According to PBEsol + Kubo-Greenwood, randomly placed Ti atoms on Al sites in RuAl [Pm-3m] (11.8 per 100 lattice sites, or 24% of the Al sites, atoms at rest, averaged over directions) has a residual resistivity ρ_0 of 35.2 μΩ-cm and a ratio of residual resistivity ρ_0 to defect content of 3.0 μΩ cm per % of sites.

According to LDA + Kubo-Greenwood on PBEsol geometries, randomly placed Cu atoms on Ti sites in TiN [Fm-3m] (12.0 per 100 lattice sites, or 24% of the Ti sites, atoms at rest, averaged over directions) has a residual resistivity ρ_0 of 236 μΩ-cm and a ratio of residual resistivity ρ_0 to defect content of 20 μΩ cm per % of sites.

According to r2SCAN + Kubo-Greenwood on PBEsol geometries, random substitution of ruthenium by chlorine in Ru [P6<sub>3</sub>/mmc] (3.1 defects per 100 lattice sites, static lattice, directionally averaged) has a residual resistivity ρ_0 of 27.5 μΩ-cm and a ratio of residual resistivity ρ_0 to defect content of 8.8 μΩ cm per % of sites.

According to PBEsol + Kubo-Greenwood, randomly distributed Nb_W substitutional defects in cubic W (wolfram) [#229] (25.0 defects per 100 lattice sites, static lattice, directionally averaged) (remark: spin-orbit coupling, which is left out, would probably raise it) has a residual resistivity ρ_0 of 5.3 μΩ-cm and a ratio of residual resistivity ρ_0 to defect content of 0.21 μΩ cm per % of sites.

At the r2SCAN + Kubo-Greenwood on PBEsol geometries level, Al lattice sites left vacant at random in hexagonal Zr₄Al₃ [#191] (c = 6.2/100 per lattice site, or 14% relative to Al sites only, static ions, directional average) shows a residual resistivity ρ_0 of 58.8 μΩ-cm and a ratio of residual resistivity ρ_0 to defect content of 9.5 μΩ cm per % of sites.

At the PBEsol + Kubo-Greenwood level, randomly distributed W_Ti substitutional defects in orthorhombic TiSi₂ (titanium disilicide) [#70] (c = 2.9/100 per lattice site, or 9% relative to Ti sites only, static ions, directional average) (remark: the extrapolation to zero broadening is over 20% unsure) shows a residual resistivity ρ_0 of 16.4 μΩ-cm and a ratio of residual resistivity ρ_0 to defect content of 5.7 μΩ cm per % of sites.

At the r2SCAN + Kubo-Greenwood on PBEsol geometries level, randomly placed F atoms on N sites in Ta2N [P-3m1] (3.0 per 100 lattice sites, or 9% of the N sites, atoms at rest, averaged over directions) (remark: many defects may have changed form on relaxing) shows a residual resistivity ρ_0 of 65.6 μΩ-cm and a ratio of residual resistivity ρ_0 to defect content of 22 μΩ cm per % of sites.

At the LDA + Kubo-Greenwood on PBEsol geometries level, randomly placed Sn atoms on Mo sites in Mo [Im-3m] (12.0 per 100 lattice sites, atoms at rest, averaged over directions) shows a residual resistivity ρ_0 of 96.9 μΩ-cm and a ratio of residual resistivity ρ_0 to defect content of 8.1 μΩ cm per % of sites.

According to PBEsol + Kubo-Greenwood, randomly distributed Cl_Si substitutional defects in orthorhombic RhSi (rhodium monosilicide) [#62] (c = 6.0/100 per lattice site, or 12% relative to Si sites only, static ions, directional average) (remark: the host has few or slow carriers, so it may be off severalfold; a cell changed shape, which a film might not allow) has a residual resistivity ρ_0 of 257 μΩ-cm and a ratio of residual resistivity ρ_0 to defect content of 43 μΩ cm per % of sites.

According to r2SCAN + Kubo-Greenwood on PBEsol geometries, randomly distributed Pt_Al substitutional defects in cubic Al (aluminium) [#225] (12.0 defects per 100 lattice sites, static lattice, directionally averaged) has a residual resistivity ρ_0 of 37.5 μΩ-cm and a ratio of residual resistivity ρ_0 to defect content of 3.1 μΩ cm per % of sites.

At the LDA + Kubo-Greenwood on PBEsol geometries level, C atoms randomly occupying interstitial sites in cubic Nb (columbium) [#229] (6.0 defects per 100 lattice sites, static lattice, directionally averaged) (remark: not checked against measurements) shows a residual resistivity ρ_0 of 27.8 μΩ-cm and a ratio of residual resistivity ρ_0 to defect content of 4.6 μΩ cm per % of sites.

At the r2SCAN + Kubo-Greenwood on PBEsol geometries level, Rh₃₅Ti₆₅ in amorphous form (quenched from the liquid, stationary atoms) (remark: this method missed its lab check on glasses; a learned potential made the glass) shows a residual resistivity of 165 μΩ-cm.